{"compound": "Cr3Si-type trimolybdenum silicide", "method": "PBEsol+DMFT", "largest lasting moment of a d shell in the paramagnet [μB]": 0.000, "largest instantaneous moment of a d shell [μB]": 1.738}
{"compound": "tetragonal NbRbAsO5Cl", "space_group": "P4/nmm", "system": "neutral O-site vacancy (1-fold site), cell size N_atoms = 36", "method": "PBEsol+DMFT", "largest lasting moment of a d shell in the paramagnet [μB]": 1.859, "largest instantaneous moment of a d shell [μB]": 2.128}
{"compound": "hexagonal VNb3Ta2N6", "space_group": "P-6m2", "method": "PBEsol+DMFT", "largest lasting moment of a d shell in the paramagnet [μB]": 0.237, "largest instantaneous moment of a d shell [μB]": 1.744}
{"compound": "orthorhombic Fe2SrNAs", "space_group": "Cmcm", "system": "P on the As site, site fraction 1/6", "method": "PBEsol+DMFT", "largest lasting moment of a d shell in the paramagnet [μB]": 1.853, "largest instantaneous moment of a d shell [μB]": 2.438}
{"compound": "FePt3", "space_group": "P4/mmm", "method": "PBEsol+DMFT", "largest lasting moment of a d shell in the paramagnet [μB]": 2.912, "largest instantaneous moment of a d shell [μB]": 3.051}
{"compound": "tetragonal AlNiScN(100) slab", "space_group": "P4/nmm", "system": "5.0 Å thick", "method": "PBEsol+DMFT", "largest lasting moment of a d shell in the paramagnet [μB]": 0.220, "largest instantaneous moment of a d shell [μB]": 1.000, "mass enhancement of the quasiparticles": 1.397}
{"compound": "tetragonal CuNi2Co(110) slab", "space_group": "P4/mmm", "system": "3.5 Å thick", "method": "PBEsol+DMFT", "largest lasting moment of a d shell in the paramagnet [μB]": 1.593, "largest instantaneous moment of a d shell [μB]": 1.850}
{"compound": "cubic Rh3Sc(111) slab", "space_group": "Pm-3m", "system": "4.5 Å thick", "method": "PBEsol+DMFT", "largest lasting moment of a d shell in the paramagnet [μB]": 0.149, "largest instantaneous moment of a d shell [μB]": 1.250, "mass enhancement of the quasiparticles": 1.202}
{"compound": "orthorhombic PdCuCo6", "space_group": "Pmm2", "method": "PBEsol+DMFT", "largest lasting moment of a d shell in the paramagnet [μB]": 0.969, "largest instantaneous moment of a d shell [μB]": 1.677, "mass enhancement of the quasiparticles": 2.455}
{"compound": "CsCl-type iron monoaluminide", "system": "Ga on the Fe site, site fraction 1/16", "method": "PBEsol+DMFT", "largest lasting moment of a d shell in the paramagnet [μB]": 0.855, "largest instantaneous moment of a d shell [μB]": 1.821}
{"compound": "tetragonal Co3Ta", "space_group": "I4/mmm", "system": "Mo on the Ta site, 20% Mo doping", "method": "PBEsol+DMFT", "largest lasting moment of a d shell in the paramagnet [μB]": 0.438, "largest instantaneous moment of a d shell [μB]": 1.755}
{"compound": "tetragonal Mn2BaPAs", "space_group": "I4mm", "method": "PBEsol+DMFT", "largest lasting moment of a d shell in the paramagnet [μB]": 2.461, "largest instantaneous moment of a d shell [μB]": 2.954}
{"compound": "tetragonal InNi6Ta", "space_group": "P4/mmm", "system": "neutral Ni-site vacancy (next to 8 Ni and 4 Ta), cell size N_atoms = 32", "method": "PBEsol+DMFT", "largest lasting moment of a d shell in the paramagnet [μB]": 0.051, "largest instantaneous moment of a d shell [μB]": 1.033}
{"compound": "CrAg8", "space_group": "I4/mmm", "method": "PBEsol+DMFT", "largest lasting moment of a d shell in the paramagnet [μB]": 4.604, "largest instantaneous moment of a d shell [μB]": 4.650}
{"compound": "FeB4", "space_group": "Pnnm", "method": "PBEsol+DMFT", "largest lasting moment of a d shell in the paramagnet [μB]": 0.174, "largest instantaneous moment of a d shell [μB]": 1.597, "mass enhancement of the quasiparticles": 1.179}
{"compound": "triclinic PbCuF6", "space_group": "P-1", "method": "PBEsol+DMFT", "largest lasting moment of a d shell in the paramagnet [μB]": 0.944, "largest instantaneous moment of a d shell [μB]": 0.984}